Computed values

When Cl substituting for Si at the Σ5 (210)[001] symmetric tilt grain boundary in fluorite NiSi2 (substituting for Si 1.3 Å from the boundary plane, one solute atom per 1.30 nm²) is calculated with DFT-r2SCAN (remark: not checked against measurements; the solute relaxes over 1 Å off that site), the E_seg vs. substitutional solute in bulk NiSi2 (E_seg < 0: segregation favored) is -2.01 eV.